Calculated properties

With DFT (LDA), we obtain for tetragonal Ru2NbHf3 (I-4m2) (remark: doubtful: it includes the strain energy of another functional's geometry) an energy of mixing ΔE_mix (reference states: Hf2Ru and Nb2Ru, both in space group P4/mmm) of 3.976 meV/atom.